DFT results

PbSi3 [P-4m2], (111) surface by r2SCAN+rVV10 -> work function 3.92 eV
cubic niobium-three-tin(100) surface by r²SCAN -> work function 3.87 eV
YCo3Ni2(20-21) surface [No. 191] by r²SCAN -> work function 3.92 eV
Pd6S(10-11) surface [No. 163] by r²SCAN -> work function 4.72 eV
CrGa2 [P4/mmm], (111) surface by r²SCAN -> work function 4.43 eV
Y6Se3S2 [R-3m], (01-15) surface by r²SCAN -> work function 2.86 eV
Ni8ZnSi2 [Immm], (031) surface, no spin by r²SCAN -> work function 4.83 eV
Ba3Ag4Cd4 [Immm], (110) surface by r²SCAN -> work function 2.56 eV